Simulation summary

* second transition state for Cd–Te bond cleavage in Cd(OH)(H$_2$O)$_2$-TeH (CdTe cluster model) by HF in aqueous solution, 3 further explicit waters, etchant at 1 mol/L, a path on which the metal first binds the new group; at this point: Cd-O forms and Cd-Te breaks: ωB97M-V/SMD//B3LYP-D4 Cd–Te(leaving group) Wiberg bond index 0.06, charge of the central Cd in Knizia's intrinsic atomic orbital scheme 1.57 e, IAO partial charge of the leaving tellurium atom -0.75 e, Wiberg bond index (WBI) for the incipient Cd–O bond 0.07